Simulation summary

Q: What does harmonic transition-state theory on RPBE//rev-vdW-DF2 give for the reaction SiH3N(CH3)2* → SiH2N(CH3)2* + H* on Si-terminated tetragonal MoSi2(112) precovered with 3.6 (Cp) per nm² (1.65 nm² cell) (remark: the layer rearranges into a higher form than its reference, and a lower one may exist; the search may have missed a lower arrangement of the layer; may be too fast, as any rise to the separated fragments isn't counted)?
A: The log10 of the reaction probability per collision from the gas (300 °C, if the layer doesn't block it) is -27.2.

Task: estimate the harmonic transition-state theory on RPBE//rev-vdW-DF2 result for the reaction IrF$_6$* → IrF$_5$* + F* on Si-terminated IrSi(011) (axes b < a < c) precovered with 7.6 Si per nm² (1.57 nm² cell) (remark: the surface itself rearranges; may be too fast, as any rise to the separated fragments isn't counted; further bonds break past the saddle).
Answer: log10 of the reaction probability per collision from the gas (300 °C) 0.0